Compound & System & Theory & Remark & Solute-induced increase in specific grain boundary resistance [fΩ m²] & RA product [fΩ m²] & Electron reflection coefficient R (mean) [%] & Area-normalized Landauer conductance [×10¹⁵ S/m²] \\
\hline
Sn-doped (21$\bar{3}$1) twin boundary in hcp Ru & replacing Ru, 3.21 solute atoms per nm² & LAK + Landauer transport & the same calculation in r2SCAN missed its lab check on pure metals' clean boundaries; may not be converged & 0.144 & 0.922 & 58.3 & 0.6324 \\
B at the Σ5 (310)[001] symmetric tilt grain boundary in bcc W & interstitial, 1.26 solute atoms per nm² & PBEsol + Landauer transport & the same calculation in r2SCAN missed its lab check on pure metals' clean boundaries; may not be converged & -0.010 & 1.02 & 49.3 & 0.4825 \\
B at the Σ3(112)[1$\bar{1}$0] symmetric tilt GB in fcc Cu & interstitial site, solute coverage 3.19 atoms/nm² & LAK + Landauer transport & the same calculation in r2SCAN missed its lab check on pure metals' clean boundaries; the solute changed the boundary's structure; may not be converged & 0.162 & 0.271 & 23.4 & 0.8620 \\
Mo impurity in the coherent twin boundary (Σ3 [1$\bar{1}$0](111) symmetric tilt) of FCC Ir & replacing Ir, 1.3 solute atoms per nm² & PBEsol with spin–orbit coupling + Landauer transport & the same calculation in r2SCAN missed its lab check on pure metals' clean boundaries; may not be converged & 0.062 & 0.199 & 26.5 & 1.333 \\
O at the Σ5 (310)[001] symmetric tilt grain boundary in fcc Al & interstitial, 3.96 solute atoms per nm² & PBEsol + Landauer transport & the same calculation in r2SCAN missed its lab check on pure metals' clean boundaries; may not be converged & 0.313 & 0.630 & 48.9 & 0.7752 \\
Mo impurity in the coherent twin boundary (Σ3 [1$\bar{1}$0](111) symmetric tilt) of FCC Rh & replacing Rh, 3.2 solute atoms per nm² & LAK + Landauer transport & the same calculation in r2SCAN missed its lab check on pure metals' clean boundaries; may not be converged & 0.14 & 0.207 & 31.7 & 1.527 \\
RuAl (CsCl-type) Σ7(321)[$\bar{1}$11] STGB with W substituted for Ru & solute coverage 3.0 atoms/nm² & LAK + Landauer transport & the same calculation in r2SCAN missed its lab check on pure metals' clean boundaries; the solute changed the boundary's structure; may not be converged & 0.49 & 1.67 & 69.5 & 0.4154 \\
Ru at the Σ7 (321)[-111] symmetric tilt grain boundary in bcc Mo & substituting for Mo, 1.08 solute atoms per nm² & LAK + Landauer transport & the same calculation in r2SCAN missed its lab check on pure metals' clean boundaries; may not be converged & 0.014 & 0.816 & 48.3 & 0.5922 \\
Ni replacing Co at the Σ = 5 (310)[001] symmetrical tilt grain boundary in C1 (fluorite) CoSi$_{2}$ & solute coverage 1.12 atoms/nm² & LAK + Landauer transport & the same calculation in r2SCAN missed its lab check on pure metals' clean boundaries; a lower structure may exist; may not be converged & 0.060 & 2.53 & 66.6 & 0.2632 \\
Mo-for-Ni substitution at the (011) twin boundary of MnP-structure NiSi & solute coverage 3.01 atoms/nm² & LAK + Landauer transport & the same calculation in r2SCAN missed its lab check on pure metals' clean boundaries; may not be converged & 0.49 & 2.38 & 57.1 & 0.2402 \\